First-principles data

hybrid DFT (HSE06) predicts that the (001) surface of V2W5 (space group C2/m) (6.9 Å film) (remark: doubtful: it includes the strain energy of another functional's geometry) has a surface energy of 4.16 J/m2. hybrid DFT (HSE06) gives Na2CdTiO4(100) surface (space group I-4) (7.6 Å film) a surface energy of 0.96 J/m2. DFT-PBEsol gives dicobalt carbide(110) surface (space group Pnnm) (9.1 Å film) a net moment of 0.21 μB/atom. DFT (LDA) gives the (100) surface of Pd2PtSn2 (space group Cmc21) (6.5 Å film) (remark: doubtful) a density of states within about 0.2 eV of the Fermi level of 0.403 states/eV per atom. DFT (r2SCAN) predicts that the point defect Mn_Co (site 1 of 2) in Ru7Co3 (space group P-6m2) (16.7% Mn) has a density of states within about 0.4 eV of the Fermi level of 0.845 states/eV per atom, a spin polarisation near the Fermi level of -9.00 % and a largest spin moment on one atom of 3.373 μB. MS-B86bl predicts that SrCuGa2Al(100) surface (space group I-4m2) (10.5 Å film) (remark: doubtful: it includes the strain energy of another functional's geometry) has a surface energy of 0.97 J/m2. DFT-PBEsol gives MgCd2ZnS4 (space group P-42m) a volume of 22.7 Å³/atom. DFT (r2SCAN) predicts that Zr3Fe(100) surface (space group Cmcm) (6.5 Å film) (remark: doubtful: the cells may be in different spin or electronic states, so their differences needn't come from the stated change) has a surface energy of 1.85 J/m2.